the reaction Ir(CH2CHCH2)(CO)2* → Ir(CH2CHCH2)(CO)* + CO* on Ir(111) / rev-vdW-DF2 / Ir-C distance in the transition state (breaking bond) 3.12 Å / magnitude of the transition state's imaginary frequency (rigid slab) 49 cm-1 / net Bader charge on the adsorbate in the transition state -0.05 e / zero-point correction to the forward barrier -0.02 eV